First-principles data

r²SCAN gives La2RhSi2 (C2/m) a product of resistivity and electron mean free path along the least favourable axis of 31.8 ×10⁻¹⁶ Ω m².